DFT results

When Li substituting for Cd in Cs3CdCl5 (space group I4/mcm) (1 in 4) is calculated with PBEsol, the net magnetic moment of the simulation cell (spin only) is 1 μ_B and the maximum site-projected spin moment is 0.140 μ_B.
When a neutral W vacancy in MnWO4 (space group Cmcm) (36-atom cell) is calculated with r2SCAN+rVV10 (remark: not the ground state), the net magnetic moment of the simulation cell (spin only) is 26 μ_B and the maximum site-projected spin moment is 4.252 μ_B.
We ran MS0 on a neutral Ba vacancy (VBa) in NbTlBa2O6 (space group R-3) (40 atoms/cell) and found that its net magnetic moment of the simulation cell (spin only) is 2 μ_B and its maximum site-projected spin moment is 0.121 μ_B.
We ran TASK on Pd substituting for Fe in Co2FeSi (space group Fm-3m) (1 in 8) (remark: doubtful) and found that its net magnetic moment of the simulation cell (spin only) is 42.16 μ_B.
When Cl substituting for O in Ba2MgB2O6 (space group R-3m) (1 in 24) is calculated with LDA, the net magnetic moment of the simulation cell (spin only) is 1 μ_B and the maximum site-projected spin moment is 0.405 μ_B.
When Fe on the B site (FeB) in zinc blende BP (sublattice concentration 1/27) is calculated with LDA, the net magnetic moment of the simulation cell (spin only) is 1 μ_B and the maximum site-projected spin moment is 0.565 μ_B.
We ran PBEsol on Nb substituting for Ni in BaNiO3 (space group P63mc) (1 in 6) and found that its net magnetic moment of the simulation cell (spin only) is 1 μ_B and its maximum site-projected spin moment is 0.622 μ_B.
When a neutral H interstitial in CsNiBr3 (space group P63/mmc) (30-atom cell) is calculated with r2SCAN+rVV10, the net magnetic moment of the simulation cell (spin only) is 11 μ_B and the maximum site-projected spin moment is 1.552 μ_B.
We ran AK13 on Ta on the Cd site (TaCd) in wurtzite-stannite CdCu2SiSe4 (sublattice concentration 1/4) and found that its net magnetic moment of the simulation cell (spin only) is 1 μ_B and its maximum site-projected spin moment is 0.885 μ_B.
We ran LDA on a neutral Te-on-Sb antisite defect (TeSb) in a sheet of BiSnSbTe4 (28 atoms/cell) (remark: doubtful: the moment doesn't fit the electron count, so bands are partly filled on this k-mesh) and found that its net magnetic moment of the simulation cell (spin only) is 0.540 μ_B and its maximum site-projected spin moment is 0.174 μ_B.
When P on the O site (PO) in UBa2Na2O2S4 (space group P-1) (sublattice concentration 1/6) is calculated with r2SCAN, the net magnetic moment of the simulation cell (spin only) is 1 μ_B and the maximum site-projected spin moment is 1.212 μ_B.
When a neutral H interstitial in Li2TiN2 (space group P-3m1) (45-atom cell) is calculated with mBJ, the net magnetic moment of the simulation cell (spin only) is 1 μ_B and the maximum site-projected spin moment is 0.321 μ_B.
When W on the In site (WIn) in thortveitite-type In2Si2O7 (sublattice concentration 1/6) is calculated with SCAN+rVV10, the net magnetic moment of the simulation cell (spin only) is 3 μ_B.
When a neutral Ga-on-Sn antisite defect (GaSn) in Sn2GaFe3 (space group P6/mmm) (36 atoms/cell) is calculated with vdW-DF2 (remark: doubtful), the net magnetic moment of the simulation cell (spin only) is 0.001 μ_B and the maximum site-projected spin moment is 1.925 μ_B.
When a neutral H interstitial in tetragonal GeS2 (space group I-42d) (30-atom cell) is calculated with r2SCAN, the net magnetic moment of the simulation cell (spin only) is 1 μ_B and the maximum site-projected spin moment is 0.106 μ_B.
When a neutral Sn-on-Se antisite defect (SnSe) (next to 6 Pb) in SnCd2Pb2Se5 (space group C2/m) (30 atoms/cell) is calculated with HSE06 (remark: doubtful), the net magnetic moment of the simulation cell (spin only) is 2 μ_B.